tetragonal AlMn$_{2}$ in I4/mmm
functional: r2SCAN
shear modulus: 76 GPa
modulus of elasticity: 177 GPa